Compound  Method  Remark  a [Å]
gamma-magnesium silver antimonide  PBEsol  without dispersion, so weakly bound layers or chains may lie too far apart  6.474